Simulation summary

Formula  Symmetry  System  Functional  Remark  Result
MnMo3Ga4  P4/mmm, #123  -  DFT (PBEsol)  not the ground state; without LO-TO splitting  top zone-centre optical mode 252 cm⁻¹
Ga5AlP2Sb4  C2, #5  (001) biaxial strain, ε = -0.8%  DFT (PBEsol)  -  hole eff. mass (directional harmonic avg.) 0.111 m_e; total energy per atom referenced to zero strain 1.110 meV per atom; average in-plane normal stress (+ tensile, − compressive) -0.812 GPa
selenium trioxide (SeO3)  P-421c, #114  -  LAK  -  effective mass of electrons 0.61 m_e
MnCo3  R-3m  -  DFT (PBEsol)  doubtful  volume 10 Å^3/atom
PdCoNiAuIn6  Pm, #6  (001) biaxial strain, ε = +1.5%  DFT (PBEsol)  -  volume 19 Å^3/atom
PbInAlF6  P312, #149  -  vdW-DF-C09  -  effective mass of electrons 1.57 m_e
La4FeCuCo2Ge8  Cm  -3% biaxial strain in the (001) plane  HSE06 hybrid DFT  -  average DOS within approximately ±0.4 eV of the Fermi level 0.293 states/eV per atom; total energy per atom referenced to zero strain 19.77 meV per atom; average in-plane normal stress (+ tensile, − compressive) -5.727 GPa
AgAlSiTe4  I-4, #82  +1.6% [001] uniaxial strain  LAK  doubtful: the k-points may have missed a band edge, or a crossing of bands  hole eff. mass (directional harmonic avg.) 0.399 m_e
LuMn6Se8  Fm-3m, #225  -1% [111] uniaxial strain  HSE06 hybrid DFT  not the ground state  average DOS within approximately ±0.4 eV of the Fermi level 0.134 states/eV per atom; degree of spin polarisation around EF 86.27 %; maximum local spin moment 4.454 μB
delafossite copper indium oxide  R-3m, #166  -1.5% [1-100] uniaxial strain  GW (G₀W₀@PBE)  -  computed smallest valence-to-conduction band gap at the same k-point 1.894 eV
Co5Al7  Amm2, #38  -  HISS  doubtful: the run may have ended in a false, metastable or unconverged electronic or spin state  average DOS within approximately ±0.4 eV of the Fermi level 0.232 states/eV per atom; degree of spin polarisation around EF -18.62 %; maximum local spin moment 1.682 μB
copper metavanadate (CuV2O6)  P-1, #2  -  DFT (PBEsol)  doubtful  hole eff. mass (directional harmonic avg.) 3.850 m_e
Zr6CN5  C2/m, #12  uniaxial strain ∥ [010]: +2%, transverse dimensions constant  vdW-DF2  -  average DOS within approximately ±0.4 eV of the Fermi level 0.325 states/eV per atom; total energy per atom referenced to zero strain 6.085 meV per atom; uniaxial stress (tension positive) 7.188 GPa
WSnTe4  Cm, #8  -  r2SCAN+rVV10  -  crystallographic density Dx 8.205 g/cm³; mean distance to the closest neighbouring atom 2.819 Å; a-axis lattice constant 13.94 Å; b lattice parameter 3.645 Å; lattice constant c 6.571 Å; β angle of the conventional unit cell 99.67 deg
Sb3AuO6  P2/m, #10  -  HSEsol  -  computed VBM–CBM gap 1.1 eV
Sc3VIr4  R-3m, #166  -  SevenNet-0 (machine-learned potential)  -  GH 26.42 GPa; VRH Young's modulus 75.49 GPa; c11 220.8 GPa; c12 157.5 GPa; c13 146.8 GPa; c33 247.4 GPa